Simulation summary

Within r2SCAN, Na2PdAuIn4 (Amm2) is found to have a field gradient Vzz (Pd) of 4.87 ×10²¹ V/m², a field gradient's asymmetry (Pd) of 0.52, a quadrupole coupling size (Pd) of 77.7 MHz and a highest NQR line (Pd) of 22.2 MHz. Cu2AgAu2Al2 (C2/m) was studied in r2SCAN, where its states at the Fermi level equals 0.24 per eV per atom. Within r2SCAN, Sr2AlO3Cl (P4/nmm) is found to have a formation energy of -3.14 eV/atom. Within r2SCAN+U, Ba2MnNbO6 (C2/c) is found to have a mean Bader basin volume (Ba) of 21.0 Å³, a mean Bader basin volume (Mn) of 8.0 Å³, a mean Bader basin volume (Nb) of 8.9 Å³ and a mean Bader basin volume (O) of 12.6 Å³. Within r2SCAN+rVV10, C14H15N3O4S (P-1) is found to have an electrons per atom (filled shells, C 2p) of 2.7, a band centre from the valence band top (filled shells, C 2p) of -5.26 eV, an electrons per atom (filled shells, H 1s) of 0.7, a band centre from the valence band top (filled shells, H 1s) of -5.76 eV, an electrons per atom (filled shells, O 2p) of 4.4 and a band centre from the valence band top (filled shells, O 2p) of -4.11 eV. NbPt9Cu2 (P4/mmm) was studied in r2SCAN, where its mean interband ε2 from 800 to 2500 nm equals 57. Sr3Cu2Ga4 (C2/m) was studied in r2SCAN, where its mean Bader basin volume (Sr) equals 20.4 Å³, its mean Bader basin volume (Cu) equals 23.8 Å³ and its mean Bader basin volume (Ga) equals 27.9 Å³. A-site-ordered perovskite YbCu3Mn4O12 was studied in r2SCAN+U, where its states at Fermi level with spin-orbit coupling equals 0.31 per eV per atom.